Simulation summary

1. alpha-As$_{2}$Se$_{3}$, nitrogen on the selenium site (NSe), 4e Wyckoff site, 2 As neighbours, mean distance 2.41 Å: r2SCAN+rVV10 minimum N–As interatomic distance in charge state +1 1.89 Å, N off-site displacement, q = +1 1.14 Å, minimum N–As interatomic distance in charge state -1 1.76 Å, N off-site displacement, q = -1 0.54 Å
2. ZB GaAs, nitrogen in an interstitial position (N$_{\mathrm{i}}$): r²SCAN minimum N–As interatomic distance in charge state +1 1.76 Å, minimum N–As interatomic distance in charge state 0 1.80 Å, minimum N–As interatomic distance in charge state -1 1.83 Å
3. CuAu-I Ga$_{0.5}$Al$_{0.5}$As, nitrogen in an interstitial position (N$_{\mathrm{i}}$), alloy with ordered site occupancies: HSE06 minimum N–As interatomic distance in charge state +1 1.79 Å, minimum N–As interatomic distance in charge state 0 1.82 Å, minimum N–Al interatomic distance in charge state -1 1.79 Å
4. α-As$_{2}$Te$_{3}$ (C2/m, monoclinic), nitrogen in an interstitial position (N$_{\mathrm{i}}$): HSE06 (remark: this charge state isn't settled) minimum N–As interatomic distance in charge state -1 1.74 Å
5. zinc-blende InAs, nitrogen in an interstitial position (N$_{\mathrm{i}}$): DD-RSH-CAM minimum N–As interatomic distance in charge state +1 1.77 Å, minimum N–As interatomic distance in charge state 0 1.77 Å